Simulation summary

At the a collision-limit estimate on ωB97M(2)//PBE0-D3(BJ) level, the gas-phase reaction PBr3 → PBr2 + Br (remark: not checked against measurements) shows a log10(k∞,max/s⁻¹) at 200 °C of -10.8, a log10(k∞,max/s⁻¹) at 300 °C of -5.9 and a log10(k∞,max/s⁻¹) at 400 °C of -2.6.
According to a collision-limit estimate on r²SCAN-D4//PBE0-D3(BJ), the gas-phase reaction [GaMe2(vinyl)]2 → 2 GaMe2(vinyl) (remark: not checked against measurements) has a log10(k∞,max/s⁻¹) at 200 °C of 11.8.
At the a collision-limit estimate on r²SCAN-D4//PBE0-D3(BJ) level, the gas-phase reaction OsO → Os + O (remark: not checked against measurements; spin-orbit coupling is treated only roughly; a ground state's spin is unsure) shows a log10(k∞,max/s⁻¹) at 200 °C of -44.5, a log10(k∞,max/s⁻¹) at 300 °C of -34.0 and a log10(k∞,max/s⁻¹) at 400 °C of -26.6.
At the a collision-limit estimate on ωB97M-V//PBE0-D3(BJ) level, the gas-phase reaction AsCl2(OMe) → AsCl2 + OMe (remark: not checked against measurements) shows a log10(k∞,max/s⁻¹) at 200 °C of -14.6, a log10(k∞,max/s⁻¹) at 300 °C of -8.8 and a log10(k∞,max/s⁻¹) at 400 °C of -4.7.
According to a collision-limit estimate on ωB97M-V//PBE0-D3(BJ), the gas-phase reaction InCl2(NHEt) → InCl2 + NHEt (remark: not checked against measurements) has a log10(k∞,max/s⁻¹) at 200 °C of -9.6, a log10(k∞,max/s⁻¹) at 300 °C of -4.5 and a log10(k∞,max/s⁻¹) at 400 °C of -1.0.
According to a collision-limit estimate on ωB97M-V//PBE0-D3(BJ), the gas-phase reaction AlMe2Ph → AlMe2 + Ph (remark: not checked against measurements) has a log10(k∞,max/s⁻¹) at 200 °C of -25.5, a log10(k∞,max/s⁻¹) at 300 °C of -17.7 and a log10(k∞,max/s⁻¹) at 400 °C of -12.3.
According to a collision-limit estimate on ωB97M-V//PBE0-D3(BJ), the gas-phase reaction InF3(NMe3) → InF3 + NMe3 (remark: not checked against measurements) has a log10(k∞,max/s⁻¹) at 200 °C of 0.1, a log10(k∞,max/s⁻¹) at 300 °C of 3.3 and a log10(k∞,max/s⁻¹) at 400 °C of 5.5.
At the a collision-limit estimate on ωB97M-V//PBE0-D3(BJ) level, the gas-phase reaction ZnCl2(OH2) → ZnCl2 + H2O (remark: not checked against measurements) shows a log10(k∞,max/s⁻¹) at 200 °C of 9.5, a log10(k∞,max/s⁻¹) at 300 °C of 10.5 and a log10(k∞,max/s⁻¹) at 400 °C of 11.2.
At the a collision-limit estimate on r²SCAN-D4//PBE0-D3(BJ) level, the gas-phase reaction InCl3(AsH3) → InCl3 + AsH3 (remark: not checked against measurements) shows a log10(k∞,max/s⁻¹) at 200 °C of 10.6, a log10(k∞,max/s⁻¹) at 300 °C of 11.7 and a log10(k∞,max/s⁻¹) at 400 °C of 12.5.
At the a collision-limit estimate on ωB97M-V//PBE0-D3(BJ) level, the gas-phase reaction AuMe3(CNMe) → AuMe3 + CNMe (CNMe: methyl isocyanide) (remark: not checked against measurements) shows a log10(k∞,max/s⁻¹) at 200 °C of 2.8, a log10(k∞,max/s⁻¹) at 300 °C of 5.4 and a log10(k∞,max/s⁻¹) at 400 °C of 7.2.
At the a collision-limit estimate on r²SCAN-D4//PBE0-D3(BJ) level, the gas-phase reaction PMe2(OiPr) → PMe2 + OiPr (remark: not checked against measurements) shows a log10(k∞,max/s⁻¹) at 200 °C of -16.9, a log10(k∞,max/s⁻¹) at 300 °C of -10.5 and a log10(k∞,max/s⁻¹) at 400 °C of -6.0.
According to a collision-limit estimate on ωB97M-V//PBE0-D3(BJ), the gas-phase reaction Co(SiCl3)(CO)4 → Co(SiCl3)(CO)3 + CO (remark: not checked against measurements; a ground state's spin is unsure) has a log10(k∞,max/s⁻¹) at 200 °C of 3.5, a log10(k∞,max/s⁻¹) at 300 °C of 6.2 and a log10(k∞,max/s⁻¹) at 400 °C of 8.0.